Simulation summary

crystal & space group & theory & remark & result \\
\hline
MoNbSe$_{8}$Ta$_{2}$ & P3m1 & r2SCAN meta-GGA & doubtful: it includes the strain energy of another functional's geometry & enthalpy of formation -0.86 eV per atom \\
O$_{6}$RuSr$_{2}$Zr & I4/m & DFT (PBEsol) & - & average volume per atom 12.8 Å³ per atom \\